Calculated properties

InCaO6I [P312, trigonal] by B3LYP => elastic constant C33 101.4 GPa, elastic constant C44 36.31 GPa, Poisson's ratio (Hill average) 0.287, longitudinal speed of sound in a polycrystal 5.535 km/s, transverse speed of sound in a polycrystal 3.027 km/s, elastic Debye temperature 416.5 K
Si3C [P3m1, trigonal], at 15 GPa by SCAN => density of states within about 0.2 eV of the Fermi level 0.231 states/eV per atom, mean Fermi velocity 6.293 10⁵ m/s